[rev-vdW-DF2] SiH2Cl2 on Ru/Si-terminated CsCl-type RuSi(110) precovered with 12.3 O atoms per square nanometre, 0.97 nm² cell (remark: this method missed its lab check on clean surfaces; the surface itself rearranges; it may split as it lands; an adsorbed state may be short-lived; the layer has a lower arrangement that the search missed; the search may have missed a lower arrangement of the layer; may include a further rebuilding of the surface; it binds differently on the clean surface): change in adsorption energy from the clean surface (positive if weaker) = 1.28 eV
[r2SCAN] amorphous In-Ga-Zn oxide (In:Ga:Zn = 3:2:1), O atom (neighbours Zn at 2.09 Å (which has 4 O), In at 2.10 Å (7 O), In at 2.13 Å (5 O), In at 2.14 Å (6 O); 3.76 Å from the defect) at interstitial H (charge -1; as H on metal; nearest metals Zn at 1.7 Å, Zn at 1.8 Å, Ga at 3.1 Å, Zn at 3.1 Å and Ga at 3.2 Å) (remark: not checked against measurements; a learned potential made the glass; usually not the lowest form at this charge; without the cell's charged background, about 0.2 eV higher per unit of positive charge; with the core hole its sign may differ): initial-state O 1s binding-energy shift (relative to its element's mean in the defect-free film) = -0.61 eV, initial-state O 1s binding-energy shift (relative to the same atom without the defect) = -0.41 eV
[rev-vdW-DF2] reaction Ni(CH2CHCH2)(Cp)* + H* → Ni(CH2CHCH2)* + CpH* on Ni/Si-terminated NiSi(111) precovered with 2.6 H per nm², 1.16 nm² cell (remark: the layer rearranges into a higher form than its reference, and a lower one may exist; DFT didn't follow the whole path): Ni-C distance in the transition state (breaking bond) = 2.06 Å, C-H distance in the transition state (forming bond) = 3.07 Å, magnitude of the transition state's imaginary frequency (rigid slab) = 107 cm-1, net Bader charge on the adsorbate in the transition state = -1.07 e, zero-point correction to the forward barrier = -0.07 eV
[RPBE on r²SCAN+rVV10 geometries] short-circuited Ru(0001)/Pca2_1-HfO2(111)/Ru(0001) heterostructure, 6 cation planes thick, hcp Ru strained to fit the film, abrupt single-domain model, polarization counted from cubic fluorite, with 1/2 O removed and 1/2 N added for each outermost cation at its top interface, polarized toward the top interface (remark: not checked against measurements): shift of the top interface's electron barrier from the stoichiometric interface's = -0.36 eV
[r²SCAN-D4/SMD//B3LYP-D4] the aqueous cleavage of the Ge-F bond of Ge(OH)3-F by HF, 3 further explicit waters, etchant at 1 mol/L, an alternative to the lowest path found, associative path (remark: this method missed its lab check): Gibbs energy barrier at 25 °C (largest rise from the reactants or any minimum reached first) = 38.6 kJ/mol
[r2SCAN] tantalum nitride (TaN) [P-62m, no. 189], iodine trapped by the nitrogen vacancy, I next to 5 Ta and 6 N: Bader charge of I = -0.66 e, Bader volume of I = 19.8 Å³
[r²SCAN ΔSCF on r²SCAN+rVV10 geometries] hydroxylated anatase TiO2(001), with 4.7 terminal OH per nm², Cl atom (bonded to Al; accepting an H bond from O) of intact adsorbed AlMe2Cl, coverage 0.78 per nm² (remark: not checked against measurements; the real surface's full reconstruction is left out; at best metastable, as a reacted form is lower): core-level Cl 2p3/2 binding-energy shift (relative to Cl bonded to Al in gaseous AlMe2Cl) = -1.59 eV, initial-state part of the Cl 2p3/2 shift (relative to Cl bonded to Al in gaseous AlMe2Cl) = -0.36 eV, final-state (screening) part of the Cl 2p3/2 shift (relative to Cl bonded to Al in gaseous AlMe2Cl) = -1.23 eV
[HSE06-D3(BJ)//r²SCAN+rVV10 with a CCSD(T) cluster correction] α-cristobalite SiO2(101) with 4.9 single silanols per nm², etch step (*O)2Si(OH)2 + H2O(g) → (*O)Si(OH)3 + *OH (H2O breaking the Si-O back bond, with a neighbouring group of the surface as the proton's relay; once the site has reacted with 1 H2O), 1.63 nm² cell (remark: r2SCAN+rVV10 missed its lab check on barriers; a higher saddle may lie on the way): activation barrier (from the adsorbed state) = 2.18 eV, transition-state energy (relative to the separated reactants) = 1.51 eV, reverse barrier = 1.55 eV
[DD-PBE0] interstitial H in amorphous In-Ta-O with an In/Ta atomic ratio of 5/1, mean over sites (remark: a learned potential made the glass; not checked against measurements): lowest single-hop barrier (charge +1, the proton moves to another O) = 0.60 eV
[LAK on r²SCAN geometries] amorphous In2O3, O atom (bonded to 3 In; to 4 In without the defect; 3.35 Å from the defect) at an O vacancy holding one H (charge +1; as H on metal; the missing O was bonded to 4 In; nearest metals In at 2.3 Å, In at 2.4 Å, In at 2.5 Å, In at 2.6 Å and In at 3.5 Å) (remark: such values missed their lab check; a learned potential made the glass): quadrupole coupling C_Q of ¹⁷O = 5.01 MHz
[r²SCAN+rVV10 on rev-vdW-DF2 geometries] bare MgO(100), ordered monolayer of the sulfonic acid C8H18O3S (R-SO3H → RSO3* + H*, R = octyl, H* on a surface anion), 3.79 molecules per nm², 1 per cell (remark: not checked against measurements): reaction energy per molecule (from the uncoated surface and the gas, negative if favourable) = -2.58 eV
[PBEsol + Kubo-Greenwood] cobalt disilicide (CoSi2) [Fm-3m, no. 225], atomic site-swapping disorder, long-range order parameter 0.74, where 1 is ordered and 0 random, begun with parallel moments, atoms at rest, averaged over directions, two spin channels in parallel (remark: not checked against measurements; spin mixing could raise it; not fully relaxed): residual resistivity = 154 μΩ cm
[r²SCAN+rVV10] hydroxylated hexagonal La2O3(0001), with 10.0 OH per nm², etch step *La + *OH + HF(g) → *La-F + H2O(g) (HF turning OH into H2O), 1.20 nm² cell (remark: the surface has many forms, and lower ones may exist; the surface is metastable, as it has a lower form): change in the cell's outward dipole (after the step, with any gaseous product gone, from the surface before the step) = -0.01 e Å
[r²SCAN+rVV10//rev-vdW-DF2] loss of one H atom from adsorbed CH3C(CH2)CH3 to the surface, forming CH3C(CH)CH3* and H*, on Si-terminated Mo5Si3(110) (remark: the same calculation in rev-vdW-DF2 missed its lab check): activation barrier from the adsorbed reactant = 0.78 eV, energy of the transition state relative to the gas-phase reactant = -0.71 eV
[rev-vdW-DF2] reaction CCCH2CH2C(O)O* + O* → CCCH2CHC(O)O* + OH* on the Ir(100) surface (remark: the barrier may be too low, as DFT didn't follow the whole path): C-H distance in the transition state (breaking bond) = 1.55 Å, H-O distance in the transition state (forming bond) = 1.09 Å, magnitude of the transition state's imaginary frequency (rigid slab) = 487 cm-1, net Bader charge on the adsorbate in the transition state = -1.70 e, zero-point correction to the forward barrier = -0.16 eV
[r²SCAN ΔSCF on r²SCAN+rVV10 geometries] hydroxylated m-HfO2(-111) with terminal and bridging OH coverages of 2.3 and 2.3 nm⁻², N atom (bonded to 2 C and Zr, and to Hf of the surface) of intact adsorbed ZrCp(NMe2)3, coverage 0.76 per nm² (remark: not checked against measurements): core-level N 1s binding-energy shift (relative to N bonded to 2 C and Zr in gaseous ZrCp(NMe2)3, a mean over 3 such atoms) = 0.30 eV, initial-state part of the N 1s shift (relative to N bonded to 2 C and Zr in gaseous ZrCp(NMe2)3, a mean over 3 such atoms) = 1.32 eV, final-state (screening) part of the N 1s shift (relative to N bonded to 2 C and Zr in gaseous ZrCp(NMe2)3, a mean over 3 such atoms) = -1.02 eV